Within r2SCAN, quasi-harmonic to first order, rock-salt ZrC [Fm-3m] is found to have an αV/3 at room temperature (r2SCAN) of 5.8 ppm/K, an average linear thermal expansion coefficient from 300 to 1000 K calculated with r2SCAN of 6.9 ppm/K, an average Grüneisen parameter at room temperature (r2SCAN) of 1.65 and a (∂P/∂T)_V at room temperature (r2SCAN) of 3.96 MPa/K. As measured, it has a linear thermal expansion coefficient of 6.7 10⁻⁶/K (fcc).